Computed values

As on Ga's site next to Sn on Ga's site in zinc-blende GaAs [F-43m] (charge 0, spin 1/2, about Cs symmetry, nucleus: As with 4 Ga at 2.44 to 2.45 Å, 5.57 Å from the atom with the most spin, mean of 2 alike) was studied in DD-PBE0 on HSE06 geometries, where its CQ(⁷⁵As) equals -12.5 MHz and its Voronoi spin population of the atom equals 0.014 electrons.

Within RPBE//rev-vdW-DF2, the reaction Al(N(CH3)2)2(CH3)* → Al(N(CH3)2)(CH3)* + N(CH3)2* on Al-terminated Al3Ti(110) precovered with 8.6 C per nm² (1.4 nm² of surface per periodic cell) (remark: the layer has a lower arrangement that the search missed; the surface itself rearranges; counts from the reactant's rearranged layer; may include a further rebuilding of the surface; any barrier to entering the layer is left out) is found to have a transition-state level on the energy profile, with the gas-phase reactant as zero of -2.15 eV.

Within rev-vdW-DF2, atomic N on the Mo/Si-terminated tetragonal MoSi2(110) surface (N coverage 1.9 atoms/nm², lowest-energy site) (remark: this method missed its lab check on pure metals) is found to have an E_ads(N) vs. NH3(g) − 3/2 H2(g) (exothermic if < 0) of -0.44 eV.

Within TASK on r2SCAN+rVV10 geometries, a shorted MIM structure with TiN(001) plates and a (001)-oriented P4mm KNbO3 insulator (17 cation planes thick, ending in KO, rock-salt TiN strained to fit the film, started as one domain, polarity named as it started) (remark: the same calculation in HSE06 missed its lab check; the electrode is strained by up to 6.0%; the film split into two opposed domains, so its polarization and field are only means; carriers spilled into the film in r2SCAN+rVV10, so barriers and fields reflect a pinned band edge, not the interface; rough, as the potential in the film isn't linear) is found to have a Schottky barrier for electrons ΦBn (P away from the contact) of -0.46 eV, an n-type Schottky barrier with polarisation pointing towards the interface of -0.44 eV, a hole injection barrier at the electrode from which the polarization points away of 2.87 eV and a hole Schottky barrier height with polarization pointing toward the interface of 2.85 eV.

Within DD-PBE0 on HSE06 geometries, Co on Al's site in α-Al2O3 [R-3c] (charge -2, spin 1, about C3 symmetry, nucleus: Co with 6 O at 2.04 to 2.18 Å, part of the defect and with the most spin) is found to have a Voronoi spin population of the atom of 1.895 electrons.

Within ωB97X-D3(BJ), gaseous Sc(iPr)Cl2⁺ (doublet, rearranged, cation of: dichloro(isopropyl)scandium) is found to have a minimum Sc-C distance of 2.348 Å and a minimum Sc-Cl distance of 2.218 Å.

Within LAK on r2SCAN geometries, an O atom (bonded to 2 In and 1 Ga; 2.18 Å from the defect) at an O vacancy with two H 3.5 and 4.1 Å away (charge 0; as two H on metals; the missing O was bonded to 1 In and 2 Ga; the metals nearest to the vacant site are Ga at 2.0 Å, In at 2.0 Å, Ga at 2.3 Å, In at 3.0 Å and In at 3.5 Å) in amorphous In-Ga oxide (In:Ga = 1:2) (remark: such values missed their lab check; a learned potential made the glass) is found to have a ¹⁷O QCC (C_Q) of 5.32 MHz.

A beryllium atom occupying an indium lattice site in bixbyite indium(III) oxide (q = -1, point group C1) was studied in HSE06 at r2SCAN's lattice, where its average Be–O bond length over 3 bonds to the defect Be equals 1.624 Å.